Computed values

[DFT (r2SCAN)] InPt₂La₂ (space group Cmmm): spectral width of the indefinite-permittivity range = 0.00 eV, average interband contribution to Im(ε) in the 800–2500 nm range = 31
[DFT (r2SCAN)] Sr2PtGa4Sn2 (space group I4/mmm): spectral width of the indefinite-permittivity range = 0.00 eV, average interband contribution to Im(ε) in the 800–2500 nm range = 38